DFT results

At the r2SCAN level, a Fe substitutional in W (space group Pm-3n, cubic) (most stable of the symmetry-inequivalent sites) shows a Bader charge of Fe of -0.15 e, a magnetic moment of Fe of 2.47 μB, a relaxation volume of -4.7 Å³ and a shortest Fe-W distance of 2.79 Å.
At the r2SCAN level, Fe migration by the vacancy mechanism in IrAl (space group Pm-3m) (on Ir's site, paired with a vacancy of Ir) shows a Bader charge of Fe (in the lowest state) of -1.01 e, a magnetic moment of Fe (in the lowest state) of 0.61 μB, a relaxation volume (in the lowest state) of -9.2 Å³, a shortest Fe-Al distance (in the lowest state) of 2.52 Å and a shortest Fe-Ir distance (in the lowest state) of 2.99 Å.
At the r2SCAN level, a Fe substitutional on Ta in TaC (space group Fm-3m, cubic) shows a Bader charge of Fe of 1.15 e, a magnetic moment of Fe of 3.27 μB, a relaxation volume of -1.6 Å³ and a shortest Fe-C distance of 2.24 Å.
At the r2SCAN level, Fe migration by the vacancy mechanism in MoSi2 (space group I4/mmm) (on Mo's site, paired with a vacancy of Mo) shows a Bader charge of Fe (in the lowest state) of 0.08 e, a magnetic moment of Fe (in the lowest state) of 1.82 μB, a relaxation volume (in the lowest state) of -6.4 Å³, a shortest Fe-Si distance (in the lowest state) of 2.54 Å and a shortest Fe-Mo distance (in the lowest state) of 3.19 Å.
According to r2SCAN, a Fe substitutional on Os in OsAl (space group Pm-3m, cubic) has a Bader charge of Fe of -0.12 e, a magnetic moment of Fe of 2.70 μB, a relaxation volume of 0.1 Å³, a shortest Fe-Al distance of 2.66 Å and a shortest Fe-Os distance of 2.94 Å.
At the r2SCAN level, vacancy-mediated migration of Fe in Ni2Al3 (space group P-3m1, trigonal) (occupying the Al lattice site, associated with a missing Al atom) shows a Bader charge of Fe (at the transition state) of 0.53 e, a magnetic moment of Fe (at the transition state) of 3.38 μB, a relaxation volume (at the transition state) of -2.9 Å³ and a shortest Fe-Ni distance (at the transition state) of 2.29 Å.
At the r2SCAN level, a Fe substitutional on Ti in Ti3SiC2 (space group P63/mmc, hexagonal) (most stable of the symmetry-inequivalent sites) shows a Bader charge of Fe of 0.72 e, a magnetic moment of Fe of 2.56 μB, a relaxation volume of -4.1 Å³, a shortest Fe-C distance of 2.05 Å and a shortest Fe-Si distance of 2.63 Å.
At the r2SCAN+rVV10 level, Fe adatom on free-standing 1H-MoSe2 monolayer with a MoSe_6 vacancy, one Mo removed with all six nearest Se (adsorbed state, relaxed) shows a Bader charge of Fe of 0.43 e, a Hirshfeld moment of Fe of 3.42 μB, a net spin moment of 6 μB, a shortest Fe-Se distance of 2.40 Å and a shortest Fe-Mo distance of 2.77 Å.